Simulation summary

According to scalar-relativistic MP2, the H–Ne pair (neutral atoms, isolated) (state: lowest found, energy reference: free atoms) (remark: not checked against measurements) has an interaction energy (0.6 Å apart) of 14.07 eV, an interaction energy (0.7 Å apart) of 8.869 eV, an interaction energy (0.8 Å apart) of 6.260 eV, an interaction energy (0.9 Å apart) of 4.723 eV, an interaction energy (1 Å apart) of 3.627 eV and an interaction energy (1.1 Å apart) of 2.767 eV.
According to scalar-relativistic ωB97M-V, the C–Pb pair (neutral atoms, isolated) (state: lowest found, energy reference: free atoms) (remark: not checked against measurements) has an interaction energy (0.2 Å apart) of 7786.1 eV, an interaction energy (0.25 Å apart) of 4850.6 eV, an interaction energy (0.3 Å apart) of 3181.0 eV, an interaction energy (0.35 Å apart) of 2154.0 eV, an interaction energy (0.4 Å apart) of 1511.8 eV and an interaction energy (0.45 Å apart) of 1094.5 eV.
At the scalar-relativistic LDA level, the Ta–Ta pair (neutral atoms, isolated) (state: lowest found, energy reference: free atoms) (remark: not checked against measurements; lacks spin-orbit coupling, which matters here) shows an interaction energy (1.1 Å apart) of 147.7 eV, an interaction energy (1.2 Å apart) of 86.88 eV, an interaction energy (1.3 Å apart) of 49.97 eV, an interaction energy (1.4 Å apart) of 27.33 eV, an interaction energy (1.5 Å apart) of 13.56 eV and an interaction energy (1.6 Å apart) of 5.337 eV.
At the scalar-relativistic Hartree-Fock level, the Ne–Kr pair (neutral atoms, isolated) (state: lowest found, energy reference: free atoms) (remark: the same calculation in r2SCAN missed its lab check on noble gases' repulsion below 80 eV) shows an interaction energy (1 Å apart) of 65.61 eV, an interaction energy (1.1 Å apart) of 45.35 eV, an interaction energy (1.2 Å apart) of 32.76 eV, an interaction energy (1.3 Å apart) of 24.27 eV, an interaction energy (1.4 Å apart) of 18.04 eV and an interaction energy (1.5 Å apart) of 13.27 eV.
At the scalar-relativistic LDA level, the Mn–Sb pair (neutral atoms, isolated) (state: lowest found, energy reference: free atoms) (remark: not checked against measurements) shows an interaction energy (0.7 Å apart) of 618.7 eV, an interaction energy (0.8 Å apart) of 381.4 eV, an interaction energy (0.9 Å apart) of 245.8 eV, an interaction energy (1 Å apart) of 159.8 eV, an interaction energy (1.1 Å apart) of 103.3 eV and an interaction energy (1.2 Å apart) of 65.93 eV.
At the scalar-relativistic LDA level, an isolated pair of neutral H and Cs atoms (lowest electronic state found, relative to the separate atoms) (remark: not checked against measurements) shows an interaction energy (0.6 Å apart) of 90.12 eV, an interaction energy (0.7 Å apart) of 57.34 eV, an interaction energy (0.8 Å apart) of 37.09 eV, an interaction energy (0.9 Å apart) of 24.43 eV, an interaction energy (1 Å apart) of 16.30 eV and an interaction energy (1.1 Å apart) of 11.10 eV.
According to scalar-relativistic PBE0, the F–Y pair (neutral atoms, isolated) (state: lowest found, energy reference: free atoms) (remark: not checked against measurements) has an interaction energy (0.15 Å apart) of 11523.4 eV, an interaction energy (0.2 Å apart) of 6772.3 eV, an interaction energy (0.25 Å apart) of 4276.6 eV, an interaction energy (0.3 Å apart) of 2804.8 eV, an interaction energy (0.35 Å apart) of 1907.8 eV and an interaction energy (0.4 Å apart) of 1344.8 eV.
According to scalar-relativistic CCSD(T), an isolated pair of neutral Kr and W atoms (lowest electronic state found, relative to the separate atoms) (remark: not checked against measurements) has an interaction energy (0.6 Å apart) of 1645.1 eV, an interaction energy (0.7 Å apart) of 926.4 eV, an interaction energy (0.8 Å apart) of 557.1 eV, an interaction energy (0.9 Å apart) of 348.1 eV and an interaction energy (1 Å apart) of 222.8 eV.
According to scalar-relativistic PBE0, the B–Fe pair (neutral atoms, isolated) (state: lowest found, energy reference: free atoms) (remark: not checked against measurements) has an interaction energy (0.35 Å apart) of 756.8 eV, an interaction energy (0.4 Å apart) of 539.6 eV, an interaction energy (0.45 Å apart) of 395.2 eV, an interaction energy (0.5 Å apart) of 292.2 eV, an interaction energy (0.6 Å apart) of 158.9 eV and an interaction energy (0.7 Å apart) of 86.80 eV.
At the scalar-relativistic r2SCAN level, the Sr–Pd pair (neutral atoms, isolated) (state: lowest found, energy reference: free atoms) (remark: not checked against measurements) shows an interaction energy (1.3 Å apart) of 45.58 eV, an interaction energy (1.4 Å apart) of 27.94 eV, an interaction energy (1.5 Å apart) of 16.59 eV, an interaction energy (1.6 Å apart) of 9.298 eV, an interaction energy (1.8 Å apart) of 1.681 eV and an interaction energy (2 Å apart) of -1.323 eV.
According to scalar-relativistic PBE0, the Ne–Rb pair (neutral atoms, isolated) (state: lowest found, energy reference: free atoms) (remark: not checked against measurements) has an interaction energy (3 Å apart) of 0.062 eV.
At the scalar-relativistic r2SCAN level, the Sc–Pd pair (neutral atoms, isolated) (state: lowest found, energy reference: free atoms) (remark: not checked against measurements) shows an interaction energy (0.25 Å apart) of 9973.5 eV, an interaction energy (0.3 Å apart) of 6626.8 eV, an interaction energy (0.35 Å apart) of 4446.2 eV, an interaction energy (0.4 Å apart) of 3106.5 eV, an interaction energy (0.45 Å apart) of 2240.0 eV and an interaction energy (0.5 Å apart) of 1654.4 eV.
According to scalar-relativistic LDA, the Ca–Cu pair (neutral atoms, isolated) (state: lowest found, energy reference: free atoms) (remark: not checked against measurements) has an interaction energy (1.8 Å apart) of 0.313 eV, an interaction energy (2 Å apart) of -1.107 eV and an interaction energy (2.2 Å apart) of -1.787 eV.
At the scalar-relativistic LDA level, the Na–Cl pair (neutral atoms, isolated) (state: lowest found, energy reference: free atoms) (remark: not checked against measurements) shows an interaction energy (0.9 Å apart) of 66.08 eV, an interaction energy (1 Å apart) of 44.30 eV, an interaction energy (1.1 Å apart) of 30.57 eV, an interaction energy (1.2 Å apart) of 21.12 eV, an interaction energy (1.3 Å apart) of 14.03 eV and an interaction energy (1.4 Å apart) of 8.534 eV.
According to scalar-relativistic MP2, the Se–Pb pair (neutral atoms, isolated) (state: lowest found, energy reference: free atoms) (remark: not checked against measurements; lacks spin-orbit coupling, which matters here) has an interaction energy (1.8 Å apart) of 3.008 eV, an interaction energy (2 Å apart) of -2.070 eV and an interaction energy (2.2 Å apart) of -4.015 eV.
According to scalar-relativistic CCSD(T), the Al–Br pair (neutral atoms, isolated) (state: lowest found, energy reference: free atoms) (remark: not checked against measurements) has an interaction energy (0.5 Å apart) of 940.4 eV, an interaction energy (0.6 Å apart) of 542.0 eV, an interaction energy (0.7 Å apart) of 314.7 eV, an interaction energy (0.8 Å apart) of 192.8 eV, an interaction energy (0.9 Å apart) of 124.8 eV and an interaction energy (1 Å apart) of 83.73 eV.
At the scalar-relativistic r2SCAN level, the Ni–Sn pair (neutral atoms, isolated) (state: lowest found, energy reference: free atoms) (remark: not checked against measurements) shows an interaction energy (2.2 Å apart) of -2.384 eV.
At the scalar-relativistic CCSD(T) level, the Ti–Mo pair (neutral atoms, isolated) (state: lowest found, energy reference: free atoms) (remark: not checked against measurements) shows an interaction energy (0.8 Å apart) of 300.3 eV, an interaction energy (0.9 Å apart) of 173.8 eV, an interaction energy (1 Å apart) of 102.4 eV, an interaction energy (1.1 Å apart) of 60.41 eV, an interaction energy (1.2 Å apart) of 34.80 eV and an interaction energy (1.3 Å apart) of 18.90 eV.
According to scalar-relativistic PBE0, the Rb–Y pair (neutral atoms, isolated) (state: lowest found, energy reference: free atoms) (remark: not checked against measurements) has an interaction energy (1.3 Å apart) of 66.96 eV, an interaction energy (1.4 Å apart) of 46.99 eV, an interaction energy (1.5 Å apart) of 33.36 eV, an interaction energy (1.6 Å apart) of 23.73 eV, an interaction energy (1.8 Å apart) of 12.09 eV and an interaction energy (2 Å apart) of 6.123 eV.
At the scalar-relativistic PBE0 level, an isolated pair of neutral V and I atoms (lowest electronic state found, relative to the separate atoms) (remark: not checked against measurements) shows an interaction energy (2.2 Å apart) of -2.265 eV.
According to scalar-relativistic ωB97M-V, the Si–Cr pair (neutral atoms, isolated) (state: lowest found, energy reference: free atoms) (remark: not checked against measurements) has an interaction energy (0.15 Å apart) of 11461.1 eV, an interaction energy (0.2 Å apart) of 6554.4 eV, an interaction energy (0.25 Å apart) of 4173.2 eV, an interaction energy (0.3 Å apart) of 2806.8 eV, an interaction energy (0.35 Å apart) of 1901.1 eV and an interaction energy (0.4 Å apart) of 1327.3 eV.
According to scalar-relativistic Hartree-Fock, the Ne–Au pair (neutral atoms, isolated) (state: lowest found, energy reference: free atoms) (remark: not checked against measurements) has an interaction energy (0.25 Å apart) of 7585.8 eV, an interaction energy (0.3 Å apart) of 4856.8 eV, an interaction energy (0.35 Å apart) of 3261.8 eV, an interaction energy (0.4 Å apart) of 2281.0 eV, an interaction energy (0.45 Å apart) of 1637.2 eV and an interaction energy (0.5 Å apart) of 1193.5 eV.
According to scalar-relativistic ωB97M-V, the He–In pair (neutral atoms, isolated) (state: lowest found, energy reference: free atoms) (remark: not checked against measurements) has an interaction energy (0.07 Å apart) of 11401.3 eV, an interaction energy (0.1 Å apart) of 6611.6 eV, an interaction energy (0.125 Å apart) of 4562.1 eV, an interaction energy (0.15 Å apart) of 3318.4 eV, an interaction energy (0.2 Å apart) of 1970.4 eV and an interaction energy (0.25 Å apart) of 1280.3 eV.
According to scalar-relativistic ωB97M-V, the Cl–Hf pair (neutral atoms, isolated) (state: lowest found, energy reference: free atoms) (remark: not checked against measurements; lacks spin-orbit coupling, which matters here) has an interaction energy (1 Å apart) of 130.5 eV, an interaction energy (1.1 Å apart) of 84.65 eV, an interaction energy (1.2 Å apart) of 55.60 eV, an interaction energy (1.3 Å apart) of 35.33 eV, an interaction energy (1.4 Å apart) of 21.83 eV and an interaction energy (1.5 Å apart) of 12.63 eV.